First-principles data

- gas-phase dissociative ionization e⁻ + TiCl2(NEtMe) → TiCl(NEtMe)⁺ + Cl + 2 e⁻: PBE0-D3(BJ)//ωB97X-D3(BJ) (remark: not checked against measurements) thermochemical threshold energy at 0 K 11.12 eV
- gas-phase dissociative electron attachment e⁻ + Mo(EtCp)2 → Mo(EtCp)⁻ + EtCp: B2GP-PLYP-D3(BJ)//ωB97X-D3(BJ) (remark: not checked against measurements) thermochemical threshold energy at 0 K 4.87 eV